CuMg2IrO6 (copper magnesium iridium oxide) (P2_1/c, #14) was studied in r²SCAN, where its ΔE_f equals -1.62 eV atom⁻¹.
Within r²SCAN, BaLaBi (I4/mmm) is found to have a ΔE_f of -0.96 eV atom⁻¹.
CaAl2Se4 (Cccm) was studied in r²SCAN+rVV10, where its ΔE_f equals -1.40 eV atom⁻¹.
Within r²SCANh, Zn2SiS4 (I-42m, #121) is found to have a ΔE_f of -0.92 eV atom⁻¹.
Rb2HfO3 (rubidium hafnium oxide) (Cmcm, #63) was studied in r²SCAN0, where its ΔE_f equals -2.70 eV atom⁻¹.
Within HSE06, RaYInO4 (Pca21) is found to have a ΔE_f of -2.50 eV atom⁻¹.
cubic Laves phase SrRh2 was studied in r²SCAN+rVV10, where its ΔE_f equals -0.27 eV atom⁻¹.
tetragonal zinc orthotitanate was studied in r²SCAN, where its ΔE_f equals -2.36 eV atom⁻¹. When Zn2TiO4 (P4322) is measured, the formation enthalpy is -1649.8 kJ/mol (tetragonal, 298 K).
Within HSE06+D3, Bi4SiS7 (P-3m1, #164) is found to have a ΔE_f of -0.29 eV atom⁻¹.
Within r²SCAN+rVV10, ordered Mg0.2Cd0.8Se (I-4, #82) is found to have a ΔE_f of -0.87 eV atom⁻¹.
Within r²SCAN+rVV10, Zr8C4N3 (P4_332, #212) is found to have a ΔE_f of -1.45 eV atom⁻¹.
Within r²SCAN+U, pyrochlore Lu2Ge2O7 (Fd-3m) is found to have a ΔE_f of -2.93 eV atom⁻¹.